DFT results

crystal; system; method; remark; result
Si(100)-(2×1), with one H on each dimer atom; reaction Si-H* + RuCp2 → Si-Ru(C5H5)* + CpH (ligand exchange on a hydrogen-ended surface), 1.18 nm² cell; r²SCAN+rVV10; not checked against measurements; "adsorption energy before reaction (negative if bound) -0.56 eV; reaction energy (from the separated reactants to the separated products) 1.32 eV"
α-cristobalite SiO2(101) with 4.9 single silanols per nm²; "reaction O-SiMe3* + H2O2 → O-SiMe2(OMe)* + H2O (oxidant's insertion; following O-H* + SiMe3(NMe2) → O-SiMe3* + HNMe2; the grafted Si is bonded to one O of the surface), 1.63 nm² cell"; rev-vdW-DF2//r²SCAN+rVV10; not checked against measurements; "adsorption energy before reaction (negative if bound) -0.70 eV; reaction energy (from the separated reactants to the separated products) -3.42 eV; reaction energy (from the separated reactants to the separated products, at the best site found) -3.67 eV; reaction energy (from the separated reactants to the adsorbed products, before desorption) -4.10 eV; desorption energy of the gaseous product 0.68 eV"
clean Si(001)-2×1; reaction NH3(g) → NH2* + H* (dissociative adsorption) at the two atoms of one dimer (bare Ge and bare Ge), 2.36 nm² cell; HSE06-D3(BJ)//r²SCAN+rVV10; "not checked against measurements; the adsorbed state is at another site"; adsorption energy before reaction (negative if bound) -1.62 eV